{"formula": "Pd6Ca2Si (0001) surface", "sg": "R-3m, #166", "case": "thickness t = 10.1 Å", "xc": "HSE06", "theoretical VBM–CBM gap [eV]": 0.00}
{"formula": "PdMg5", "sg": "P4/mmm, #123", "case": "neutral missing palladium atom, 24-atom simulation cell", "xc": "r2SCAN+SOC", "DOS near EF (about ±0.4 eV) [states/eV per atom]": 0.355}
{"formula": "AlTa (110) surface", "sg": "I4_1/amd, #141", "case": "thickness t = 11.1 Å", "experimental value": "bulk AlTa (phase not stated): band gap 0 eV (metallic, no gap)", "xc": "HSE03", "theoretical VBM–CBM gap [eV]": 0.00}
{"formula": "MgRuO4", "case": "(001) film, about 10 Å thick (on the ordered crystal's own axes)", "xc": "HSE06", "remark": "doubtful", "electron affinity [eV]": 6.24}
{"formula": "ditantalum silicide (100) surface", "sg": "I4/mcm, #140", "case": "thickness t = 6.1 Å", "xc": "HSE06", "remark": "doubtful: it includes the strain energy of another functional's geometry", "γ_surf [J/m²]": 3.68}
{"formula": "Cd3MgSe4", "sg": "P3m1, #156", "case": "neutral missing cadmium atom (site 2 of 3), supercell size: 32 atoms, reference: pure elements", "xc": "LDA", "remark": "doubtful: it includes the strain energy of another functional's geometry", "formation energy E_f [eV]": 3.68}
{"formula": "disodium cyanamide (010) surface", "sg": "C2/m, #12", "case": "thickness t = 14.8 Å", "xc": "GGA-PBEsol", "IP [eV]": 4.42}
{"formula": "Al2Ni3Co2 (100) surface", "sg": "C2/m, #12", "case": "thickness t = 3.7 Å", "xc": "HISS", "DOS near EF (about ±0.2 eV) [states/eV per atom]": 0.229, "spin polarization P close to the Fermi level [%]": 19.68}
{"formula": "LaAg3Zn2", "sg": "P63/mmc", "case": "(10-10) surface, 7.9 Å film", "xc": "HSE06", "remark": "doubtful: the cells may differ in a second way, such as a distortion that only some of them made, so their differences needn't come from the stated change", "WF [eV]": 4.09}
{"formula": "ZnHg2Cd2Se5", "sg": "Cm, #8", "xc": "HSE06", "theoretical VBM–CBM gap [eV]": 0.87}
{"formula": "B1 cadmium sulfide", "case": "antimony incorporated on the cadmium sublattice, 25% Sb doping", "xc": "BLYP", "remark": "doubtful", "net spin magnetisation per cell [μB]": 0.119, "largest on-site spin moment [μB]": 0.045}
{"formula": "TiSn4S5Se5", "sg": "Cm", "xc": "r2SCAN+D3(BJ)", "orientationally averaged effective hole mass (harmonic average) [m_e]": 0.480}
{"formula": "BiGdO4 (001) surface", "sg": "P2_1/c, #14", "case": "thickness t = 11.6 Å", "xc": "r²SCAN", "largest on-site spin moment [μB]": 6.913}
{"formula": "PtSnS4", "sg": "C2/m, #12", "xc": "rev-vdW-DF2", "median energy of optical transitions [eV]": 3.505}
{"formula": "ZrHfCSi", "sg": "P4/mmm, #123", "xc": "optB86b-vdW", "remark": "doubtful: it includes the strain energy of another functional's geometry", "E_f [eV atom⁻¹]": -0.45}
{"formula": "BeH2O2", "sg": "P212121", "case": "As substituting for O (site 2 of 2), 1 in 16", "xc": "PBEsol+D3(BJ)", "net spin magnetisation per cell [μB]": 1}